Simulation summary

HNMe2 adsorbed on fluorinated bixbyite Y2O3(111), with 3.1 bridging F per nm² (undissociated, 0.52 molecules/nm²) was studied in r2SCAN+rVV10, where its shortest adsorbate–surface N–Y distance equals 2.58 angstrom and its largest-magnitude change in C-N bond length on adsorption (signed) equals 0.017 angstrom.